Computed values

formula & method & remark & harmonic Gibbs free energy of adsorption at 10 Pa and 200 °C [eV] & harmonic Gibbs free energy of adsorption at 10 Pa and 300 °C [eV] & harmonic Gibbs free energy of adsorption at 10 Pa and 400 °C [eV] \\
\hline
SiH3F adsorbed on the Si-terminated (112) surface of tetragonal MoSi2 & rev-vdW-DF2 & this method missed its lab check on binding energies & 0.77 & 0.97 & 1.17 \\
adsorbed BHCl2 on Ru(0001) & optB88-vdW//rev-vdW-DF2 & the same calculation in rev-vdW-DF2 missed its lab check on binding energies & -0.73 & -0.47 & -0.21 \\
SiF3CH3 surface species on a NiSi2(111) slab with silicon termination & optB88-vdW//rev-vdW-DF2 & the same calculation in rev-vdW-DF2 missed its lab check on binding energies & 0.78 & 1.00 & 1.22 \\
Cl(ads) on Al3Sc(111), Al/Sc-terminated & rev-vdW-DF2 & this method missed its lab check on binding energies & -3.05 & -2.85 & -2.65 \\